Computed values

According to PBE0-D3(BJ)//ωB97X-D3(BJ), the gas-phase ion-pair formation e⁻ + RuMeCl3 → RuMeCl2⁺ + Cl⁻ + e⁻ (remark: not checked against measurements; a ground state's spin is unsure) has a thermochemical threshold at 0 K of 8.08 eV. At the harmonic transition-state theory on optB88-vdW//rev-vdW-DF2 level, the decomposition of surface-bound CH₃CH₂C(O)CHCHCCHCH to surface-bound CH₃CH₂C(O)CCHCCHCH and hydrogen adatom on Mo(110) (remark: the same calculation in rev-vdW-DF2 missed its lab check on barriers) shows a lg(k_fwd/s⁻¹) at 200 °C of 10.5, a lg(k_fwd/s⁻¹) at 300 °C of 11.1, a lg(k_fwd/s⁻¹) at 400 °C of 11.4 and a log10 of the reverse rate constant in s⁻¹ at 300 °C, per site at unit coverages of 5.9. At the DFT (r2SCAN) level, one impact of a neutral 15 eV He atom on bare (100) face of W (incident along the normal, on a line that passes 0.70 Å from W at the top and 1.64 Å from W 1.5 Å below the top, slab at 0 K, at the moment of the greatest force on the projectile) (remark: not checked against measurements; one trajectory, not a mean) shows a system potential energy measured from that of the unperturbed target and the free projectile of 9.97 eV. At the DFT (PBEsol) level, V_Al–V_Ti complex in Al₂Ti (#65) (with the a axis shorter than b) (remark: the same calculation in r2SCAN missed its lab check on diffusion in compounds; a lower path may exist) shows a migration energy along a of 1.46 eV, an activation energy for diffusion along a (formation + migration), stoichiometric crystal at 300 °C of 4.51 eV, a migration barrier along the a axis relative to the lowest metastable state on the path of 1.02 eV, an activation energy for migration along [010] of 1.47 eV, an E_f + E_m for diffusion along [010], stoichiometric crystal at 300 °C of 4.51 eV and an activation energy for migration along [001] of 1.68 eV. At the LAK on r²SCAN geometries level, GaAs (F-43m) with N on 6.25% of the As sites (1.4×10²¹ cm⁻³) (periodic array of neutral dopants, at the undoped r2SCAN lattice, no spin-orbit coupling) (remark: the same calculation in HSE06 missed its lab check) shows a theoretical ΔE_g on doping (host-like band edges) of -0.745 eV. According to transition-state theory on optB88-vdW//r²SCAN+rVV10, Hf(NO3)4 adsorbed on a full inhibitor layer of acetic acid (bound by AcOH + NH2* → C2H3O2* + NH3; 4.3 per nm²), less one molecule per cell, on a-Si₃N₄ with 4.3 NH₂/nm² and 4.3 NH/nm² (1.16 nm² cell, gas at 10 Pa) (remark: not checked against measurements; one patch of a glass that a learned potential made; the slab has a lower form; with estimated vibrations) has a log10(equilibrium coverage) of the molecularly adsorbed species at 250 °C, as a fraction of sites and with reactions neglected of -2.1. At the B2GP-PLYP-D3(BJ)//ωB97X-D3(BJ) level, gas-phase dissociative attachment (e + CF₃CH₂I → F + CH₂ICF₂⁻, anion made up of weakly associated fragments) (parent molecule: 1,1,1-trifluoro-2-iodoethane) (remark: not checked against measurements) shows a thermochemical threshold at 0 K of 1.64 eV. According to DFT (r2SCAN), Ir (#225) (in uniaxial strain normal to (110), lateral lattice held) has a longitudinal elastic constant C_L in the small-strain limit of 721 GPa. According to r²SCAN+rVV10, the etch step (*Ge)3GeH + H2O(g) → (*Ge)2GeH(OH) + *GeH (H2O breaking the Ge-Ge back bond) on hydrogen-terminated germanium (111) with one Ge-H bond per top-layer atom (1.25 nm² cell) (remark: not checked against measurements) has an initial-state adsorption energy E_ad (negative for binding) of -0.12 eV and a reaction energy from separated reactants to product of 0.90 eV. At the DFT (r2SCAN) level, Sn on Ti's site in rock-salt TiN (Fm-3m) (remark: not checked against measurements) shows a V_rel of 6.8 Å3, a strain derivative of the formation energy under tensile biaxial strain in the (001) plane of -196 meV/% and a strain derivative of the defect formation energy under uniaxial tension along [100] of -80 meV/%. At the DFT (r2SCAN) level, wurtzite GaN co-doped with Be (4.17% of cation sites) and Ti (4.17% of cation sites) (stress-free, one quasi-random Ga44Be2Ti2N48 cell) (remark: the same calculation in r2SCAN+rVV10 missed its lab check) shows an ε_∞ perpendicular to c of 5.48 and an out-of-plane optical dielectric constant (parallel to c) of 5.67. According to r²SCAN+rVV10 with HSE06 band edges, a hydrogen interstitial in zinc-blende GaSb (with the pure elements as reservoirs) (remark: an unsure finite-size correction; not checked against measurements) has a formation energy with the Fermi level at midgap of 1.38 eV and an equilibrium charge state for a mid-gap Fermi level of -1 e. According to PBE0-D3(BJ)//ωB97X-D3(BJ), the process LaBr₃(g) + e⁻ → LaBr₂(g) + Br⁺(g) + 2e⁻ (remark: not checked against measurements) has a thermochemical threshold at 0 K of 16.38 eV. At the RPBE on r²SCAN geometries level, solute Al atoms in ZrN (#225) (rich limits set by the pure elements or spontaneous vacancies, ignoring other compounds) (remark: not checked against measurements) shows an equilibrium activation energy for diffusion by the interstitial mechanism, relative to its most stable site (Zr-rich limit) of 8.02 eV and an equilibrium activation energy for diffusion by the interstitial mechanism, relative to its most stable site (N-rich limit) of 9.99 eV. According to RPBE on rescaled r²SCAN geometries, an isolated [110] nanowire with a diameter of 0.77 nm, made of TaP (#109) (14 atoms per repeat, as Ta7P7, 300 K, current along the wire) (remark: not checked against measurements; partly reconstructed from the ideal cut) has a ballistic conductance at E − E_F = -0.2 eV of 2.28 G₀, a ballistic conductance at E − E_F = -0.1 eV of 2.92 G₀, a ballistic conductance at E − E_F = +0.1 eV of 2.02 G₀ and a ballistic conductance at E − E_F = +0.2 eV of 2.38 G₀. At the RPBE on rescaled r²SCAN geometries level, a free-standing (100) slab, 0.72 nm thick, of NiSi₂ (#225) (5 atomic layers, both faces Si-terminated) shows a Fermi-level DOS per atom of 0.368 states/(eV atom).